Calculated properties

NbVAu (space group Cmmm) by r²SCAN → mean V–neighbor distance (12 nearest neighbors) 2.852 angstrom
TaVPt2 (space group C2/m, No. 12) by r²SCAN → mean V–neighbor distance (12 nearest neighbors) 2.767 angstrom, mean Ta–neighbor distance (12 nearest neighbors) 2.793 angstrom
Ta8HfVB12 (space group C2/m, No. 12) by r²SCAN → mean V–neighbor distance (12 nearest neighbors) 2.447 angstrom, mean Hf–neighbor distance (12 nearest neighbors) 2.454 angstrom